## Ca$_{3}$LaY$_{4}$C$_{16}$ [I4mm, #107]
PET-OMAD-S (machine-learned potential) results
bulk modulus B$_{0}$: 93 GPa

## double perovskite La$_{2}$FeCoO$_{6}$ [R-3, #148]
PET-OMat-S+D3(BJ) (machine-learned potential) results
bulk modulus B$_{0}$: 165 GPa

## Ba3Sr2Pd [Immm]
SevenNet-l3i5 (machine-learned potential) results
bulk modulus B$_{0}$: 26 GPa

## Ir$_{2}$RhCo$_{3}$ [P3m1, #156]
GGA-PBEsol results
bulk modulus B$_{0}$: 285 GPa

## HgSe [Cmc2$_{1}$, #36]
MACE-MPA-0 (machine-learned potential) results
bulk modulus B$_{0}$: 40 GPa
experiment: HgSe (F-43m): bulk modulus = 53.8 GPa

## Ga$_{5}$P$_{2}$As$_{2}$Sb [Cm, #8]
PET-OMAD-S (machine-learned potential) results
bulk modulus B$_{0}$: 65 GPa

## Ca4Zn2Al [R-3m]
PET-MAD-S 1.6 (machine-learned potential) results
bulk modulus B$_{0}$: 29 GPa

## K$_{3}$Ag$_{3}$As$_{2}$ [R-3m, #166]
HSE results
bulk modulus B$_{0}$: 24 GPa

## Cd8SeS3Te4 [Pm]
Stillinger-Weber (force field) results
bulk modulus B$_{0}$: 48 GPa

## KBaBi [P6$_{3}$/mmc, #194]
GGA-PBEsol results
bulk modulus B$_{0}$: 22 GPa

## Pt8In [I4/mmm]
MACE-MPA-0 (machine-learned potential) results
bulk modulus B$_{0}$: 223 GPa

## MgFeNi₂C [No. 123]
SevenNet-l3i5 (machine-learned potential) results
bulk modulus B$_{0}$: 149 GPa